CaPtSiGe2 [I4mm] by HSE06 hybrid DFT => theoretical E_gap 0.00 eV
barium chromate(V) (Ba3Cr2O8) [R-3m], Sr dopant on a Ba site (6-fold site), 1 in 6 by HSE12s => cell spin magnetic moment 4 μB, largest atomic spin magnetic moment 0.883 μB